DFT results

Crystal, Space group, Case, Theory, Result
CrFrSe2, "R3m, no. 160", -, HSE, net moment 0.75 μB/atom
C4Ti3W, "I4/mmm, no. 139", "tungsten-site vanadium, 1/4 substitution", TM, density of states within about 0.4 eV of the Fermi level 0.303 states/eV per atom